Task: estimate the r2SCAN molecular dynamics result for one impact of a neutral 15 eV Ar atom on bromine-terminated silicon (100) in the 2×1 reconstruction (one Br at each end of every dimer) (incident along the normal, aimed at a point 0.1 Å from the highest atom, which is Br, on a line that passes 0.10 Å from Br 2.1 Å above the top and 0.70 Å from Si at the top, slab at 0 K) (remark: not checked against measurements; one trajectory, not a mean).
Answer: KE of reflected Ar 2.92 eV, scattered Ar energy normalized to its incident energy 19.5 %, angle of reflection θ_r of Ar relative to the normal 11 ° and scattering angle θ of reflected argon (from the direction of incidence) 169 °

Task: estimate the r2SCAN molecular dynamics result for one impact of a neutral 75 eV Ar atom on clean monoclinic HfO2(-111) surface (incident along the normal, aimed at a point 0.1 Å from the highest Hf atom, on a line that passes 1.69 Å from O at the top and 0.10 Å from Hf 0.9 Å below the top, slab at 0 K) (remark: not checked against measurements; the pseudopotentials make the closest collision's repulsion too high; one trajectory, not a mean).
Answer: KE of reflected Ar 32.17 eV, scattered Ar energy normalized to its incident energy 42.9 %, angle of reflection θ_r of Ar relative to the normal 9 ° and scattering angle θ of reflected argon (from the direction of incidence) 171 °